First-principles data

1. clean copper (111) surface, tricarbonyl(2,3-dimethylbutadiene)ruthenium adsorbed on a full inhibitor layer of 3-hexyne (bound by hexyne → C6H9* + ½ H2; 2.7 per nm²), less one molecule per cell,, 1.48 nm² supercell: r2SCAN+rVV10 (remark: not checked against measurements) molecular adsorption energy (negative if bound) -0.88 eV
2. bare Ru(0001), 1,3-dimethylimidazol-2-ylidene adsorbed, 1.01 nm² cell: r2SCAN+rVV10 molecular adsorption energy (negative if bound) -3.14 eV
3. non-crystalline SiO2 with 4.1 surface OH groups per square nanometer, bis(cyclopentadienyl)dihydridomolybdenum adsorbed on a full inhibitor layer of bis(dimethylamino)dimethylsilane (bound by SiMe2(NMe2)2 + H* → SiC4H12N* + C2H7N; 2.1 per nm²), 1.45 nm² supercell: rev-vdW-DF2//r2SCAN+rVV10 (remark: not checked against measurements; one patch of a glass that a learned potential made; the slab has a lower form) molecular adsorption energy (negative if bound) -0.77 eV
4. clean platinum (111) surface, MoO2Cl2 adsorbed on a full inhibitor layer of ethanol (bound by EtOH → C2H5O* + ½ H2; 4.2 per nm²), 1.67 nm² supercell: optB88-vdW//r2SCAN+rVV10 (remark: not checked against measurements; the reference layer relaxed to a lower form) molecular adsorption energy (negative if bound) -0.54 eV
5. amorphous Al2O3 with 7.2 OH per nm², MoOCl4 adsorbed on a full inhibitor layer of ethanol (bound by EtOH + OH* → C2H5O* + H2O; 5.4 per nm²), 1.11 nm² cell: optB88-vdW//r2SCAN+rVV10 (remark: not checked against measurements; one patch of a glass that a learned potential made; the slab has a lower form) molecular adsorption energy (negative if bound) -0.73 eV
6. amorphous Si3N4 with 4.3×10¹⁴ cm⁻² NH2 and 4.3×10¹⁴ cm⁻² NH, (cyclopentadienyl)tris(dimethylamido)hafnium adsorbed on a full inhibitor layer of butanal (bound by butanal → C4H8O*; 0.9 per nm²), 1.16 nm² supercell: rev-vdW-DF2//r2SCAN+rVV10 (remark: not checked against measurements; one patch of a glass that a learned potential made; the slab has a lower form) molecular adsorption energy (negative if bound) -0.98 eV
7. non-crystalline HfO2 with 6.7 surface OH groups per square nanometer, HfCl4 adsorbed on a full inhibitor layer of benzenethiol (bound by PhSH + OH* → C6H5S* + H2O; 4.2 per nm²), 1.19 nm² supercell: ωB97M-V//r2SCAN+rVV10 (remark: not checked against measurements; includes a rearrangement of the surface; one patch of a glass that a learned potential made) molecular adsorption energy (negative if bound) -0.82 eV
8. hydroxylated monoclinic ZrO2(-111), with 4.5 bridging OH per nm², bis(ethylcyclopentadienyl)ruthenium adsorbed on a full inhibitor layer of acetic acid (bound by AcOH + OH* → C2H3O2* + H2O; 4.5 per nm²), less one molecule per cell,, 1.33 nm² cell: optB88-vdW//r2SCAN+rVV10 (remark: not checked against measurements) molecular adsorption energy (negative if bound) -1.30 eV
9. clean (100)-oriented TiN surface, tetrakis(dimethylamido)molybdenum adsorbed on a full inhibitor layer of bis(dimethylamino)dimethylsilane (bound by SiMe2(NMe2)2 → SiC4H12N* + C2H6N*; 1.1 per nm²), less one molecule per cell,, 1.78 nm² supercell: optB88-vdW//r2SCAN+rVV10 (remark: not checked against measurements) molecular adsorption energy (negative if bound) -2.91 eV
10. Cu2O(100) with 5.6×10¹⁴ cm⁻² bridging OH (copper native oxide model), (1,3-cyclohexadiene)(p-cymene)ruthenium adsorbed, 1.43 nm² supercell: r2SCAN+rVV10 (remark: not checked against measurements; crowded by its periodic images) molecular adsorption energy (negative if bound) -1.30 eV
11. clean molybdenum (110) surface, hexafluoroacetylacetone (enol) adsorbed, 1.12 nm² supercell: rev-vdW-DF2//r2SCAN+rVV10 (remark: this method missed its lab check on desorption) molecular adsorption energy (negative if bound) -3.14 eV
12. Si(110) at 1 ML H coverage (one H on every top-layer Si), butanethiol adsorbed, 1.25 nm² supercell: HSE06-D3(BJ)//r2SCAN+rVV10 (remark: not checked against measurements) molecular adsorption energy (negative if bound) -0.47 eV
13. bare Co(0001), MoCl5 adsorbed on a full inhibitor layer of acetylacetone (enol) (bound by Hacac → C5H7O2* + ½ H2; 2.7 per nm²), 1.47 nm² cell: optB88-vdW//r2SCAN+rVV10 (remark: not checked against measurements; the adsorbed precursor is ionized, so this holds only at about one per cell; the inhibitors move aside, over an unknown barrier) molecular adsorption energy (negative if bound) -1.70 eV
14. clean tungsten (110) surface, Mo(CO)6 adsorbed on a full inhibitor layer of acetylacetone (enol) (bound by Hacac → C5H7O2* + ½ H2; 2.7 per nm²), 1.48 nm² supercell: rev-vdW-DF2//r2SCAN+rVV10 (remark: not checked against measurements) molecular adsorption energy (negative if bound) -0.32 eV
15. bare cubic TaN(100), distorted, butylphosphonic acid adsorbed, 1.54 nm² supercell: rev-vdW-DF2//r2SCAN+rVV10 (remark: not checked against measurements; a structure isn't fully relaxed; its electronic state is in doubt; the adsorbed molecule has all but reacted; the ideal slab's distortion is peculiar to this cell) molecular adsorption energy (negative if bound) -2.43 eV
16. non-crystalline TiO2 with 4.1 surface OH groups per square nanometer, TiCl4 adsorbed on a full inhibitor layer of butanethiol (bound by BuSH + OH* → C4H9S* + H2O; 2.7 per nm²), less one molecule per cell,, 1.46 nm² supercell: HSE06-D3(BJ)//r2SCAN+rVV10 (remark: not checked against measurements; one patch of a glass that a learned potential made) molecular adsorption energy (negative if bound) -1.77 eV